First-principles data

Crystal & Space group & Functional & Bulk modulus B [GPa] \\
\hline
RuSrBaH$_6$ & F$\bar{4}$3m & DFT-r2SCAN & 48 \\
Ga$_3$CsS$_5$ & P2$_1$/c & r2SCAN+rVV10 & 24 \\